one Nb atom on free-standing monolayer 1H-MoS2 with two S vacancies, one in each face and as close as they can be, at the transition state for passing through by r2SCAN+rVV10 => distance from the sheet's mid-plane 0.55 Å, Bader charge of Nb 0.79 e, Hirshfeld moment of Nb 0.23 μB, net spin moment 1 μB, shortest Nb-Mo distance 2.39 Å, shortest Nb-S distance 2.58 Å
sinoite (disilicon dinitride oxide), Li substitutional on Si (LiSi) by DFT-HSE06 => emission width at 300 K (electron capture at charge -2) 0.81 eV